Computed values

1. Ag2LiAsTe4 (space group I-4): DFT (PBEsol) incompressibility 36 GPa
2. Mo3Sn (space group #123): hybrid DFT (HSE06) incompressibility 235 GPa
3. LaCuSi3 (space group #107): DFT (PBEsol) incompressibility 103 GPa
4. Hg2Zn2Se3Te (space group #160): Stillinger-Weber (force field) incompressibility 60 GPa
5. SrAg2GeSi (space group I4mm): DFT (PBEsol) incompressibility 78 GPa
6. ZnAlPSe (space group #160): DFT (PBEsol) incompressibility 76 GPa
7. ZrTi3Ge2 (space group I4mm): DFT (PBEsol) incompressibility 135 GPa
8. K2Pd2PtTe4 (space group #12): PET-OMAD-S (machine-learned potential) incompressibility 19 GPa